compound, symmetry, case, method, E_surf [J m-2]
Cu2 Pd3 W1, P4/mmm, "(110) surface, 5.9 Å film", r²SCAN, 2.07